DFT results

Calculations on Lu$_4$Zr$_3$O$_{12}$ (P$\bar{1}$) with r2SCAN meta-GGA yield an elastic constant (C11) of 297 GPa, an elastic constant (C12) of 146 GPa, an elastic constant (C13) of 137 GPa, an elastic constant (C22) of 242 GPa, an elastic constant (C23) of 131 GPa and an elastic constant (C33) of 268 GPa.